Formula & Symmetry & System & Method & Remark & Density of states within about 0.2 eV of the Fermi level [states/eV per atom] \\
\hline
hexagonal Ti3Co3Ge2Si & P-62m & (0001)-plane biaxial strain: +0.5% & GGA-PBEsol & doubtful: the average over energy may be far from the value at the Fermi level itself, and can even change the other way & 0.878 \\